Formula  System  Theory  Remark  Result
gaseous GaH(OH)2⁺  doublet, cation of: hydridodihydroxogallium  ωB97X-D3(BJ)  -  Ga-H distance (center to ligand) 1.511 Å; Ga-O distance (center to ligand) 1.833 Å; H-Ga-O angle 142 degrees; O-Ga-O angle 76 degrees
gaseous GaHBr⁻  singlet, anion of: bromohydridogallium  ωB97X-D3(BJ)  -  Ga-H distance 1.705 Å; Ga-Br distance 2.562 Å; Br-Ga-H angle 93 degrees
gaseous GaH2(vinyl)  -  PBE0-D3(BJ)  -  Ga-H distance (centre to ligand) 1.554 Å; Ga-C distance (centre to ligand) 1.938 Å; intrinsic atomic orbital charge on the central Ga 0.58 e; Bader charge on the central Ga 1.23 e
gaseous [GaH2(OH)]2  -  PBE0-D3(BJ)  -  Ga-H distance (centre to ligand) 1.547 Å; Ga-O distance (centre to ligand) 1.959 Å; intrinsic atomic orbital charge on the central Ga 0.72 e; Bader charge on the central Ga 1.46 e; distance between the two central atoms 2.949 Å
gaseous GaHMeCl⁺  doublet, cation of: chlorohydrido(methyl)gallium  ωB97X-D3(BJ)  -  Ga-H distance (center to ligand) 1.528 Å; Ga-C distance 2.294 Å; Ga-Cl distance 2.054 Å; C-Ga-Cl angle 103 degrees; C-Ga-H angle 105 degrees; Cl-Ga-H angle 152 degrees
gaseous GaH(NH2)2⁺  doublet, cation of: diamidohydridogallium  ωB97X-D3(BJ)  -  Ga-H distance (center to ligand) 1.520 Å; shortest Ga-N distance (center to ligand) 1.773 Å; longest Ga-N distance (center to ligand) 2.030 Å; smallest H-Ga-N angle 112 degrees; largest H-Ga-N angle 145 degrees; N-Ga-N angle 103 degrees
gaseous GaH2Ph  name: dihydrido(phenyl)gallium  ωB97X-D3(BJ)  -  Ga-H distance (center to ligand) 1.570 Å; Ga-C distance (center to ligand) 1.948 Å; C-Ga-H angle 119 degrees; H-Ga-H angle 121 degrees
gaseous GaH(OH)⁺  singlet, cation of: hydrido(hydroxo)gallium  ωB97X-D3(BJ)  -  Ga-H distance (center to ligand) 1.506 Å; Ga-O distance 1.692 Å; H-Ga-O angle 173 degrees
gaseous GaH2(PH3)⁺  singlet, cation of: dihydrido(phosphine)gallium  ωB97X-D3(BJ)  -  Ga-H distance (center to ligand) 1.534 Å; Ga-P distance 2.458 Å; H-Ga-H angle 143 degrees; H-Ga-P angle 108 degrees
gaseous GaH3(CO)⁻  doublet, anion of: carbonyltrihydridogallium  ωB97X-D3(BJ)  -  Ga-H distance (center to ligand) 1.607 Å; Ga-C distance 2.123 Å; smallest C-Ga-H angle 104 degrees; largest C-Ga-H angle 109 degrees; smallest H-Ga-H angle 112 degrees; largest H-Ga-H angle 113 degrees
gaseous GaH3(AsH3)  -  PBE0-D3(BJ)  -  Ga-H distance (centre to ligand) 1.559 Å; Ga-As distance (centre to ligand) 2.649 Å; intrinsic atomic orbital charge on the central Ga 0.18 e; Bader charge on the central Ga 1.10 e
gaseous GaHMe2⁻  doublet, anion of: hydridodimethylgallium  ωB97X-D3(BJ)  the ion is at best metastable  Ga-H distance (center to ligand) 1.630 Å; Ga-C distance (center to ligand) 2.039 Å; C-Ga-C angle 110 degrees; C-Ga-H angle 111 degrees
gaseous GaH2I⁻  doublet, anion of: dihydridoiodogallium  ωB97X-D3(BJ)  -  Ga-H distance (center to ligand) 1.609 Å; Ga-I distance 2.663 Å; H-Ga-H angle 115 degrees; H-Ga-I angle 105 degrees
gaseous GaH(AsH3)  name: (arsine)hydridogallium  ωB97X-D3(BJ)  -  Ga-H distance (center to ligand) 1.695 Å; Ga-As distance 2.904 Å; As-Ga-H angle 72 degrees
gaseous GaH2(OH)⁺  doublet, cation of: dihydrido(hydroxo)gallium  ωB97X-D3(BJ)  -  Ga-H distance (center to ligand) 1.529 Å; Ga-O distance 2.031 Å; H-Ga-H angle 158 degrees; H-Ga-O angle 101 degrees
gaseous GaH2(NMe3)  name: dihydrido(trimethylamine)gallium  ωB97X-D3(BJ)  -  Ga-H distance (center to ligand) 1.598 Å; Ga-N distance 2.156 Å; H-Ga-H angle 119 degrees; H-Ga-N angle 97 degrees